Computed values

Crystal  Symmetry  Case  Method  Remark  Result
Mg2TaN3  C2/c, No. 15  -  DD-PBE0  -  calculated widest gap near the Fermi level 2.836 eV; calculated gap between filled and empty levels 2.836 eV
InGa4P4Sb  Imm2  (100) surface, 4.0 Å film  WC  doubtful: it includes the strain energy of another functional's geometry  surface energy 0.59 J/m2
MgHfSn2(11-20) surface  R-3m, No. 166  thickness t = 8.3 Å  MACE-MPA-0 (machine-learned potential)  -  surface energy 0.79 J/m2
Hf4NbZn5  P4/mmm, No. 123  -  r2SCAN  -  formation energy -0.17 eV/atom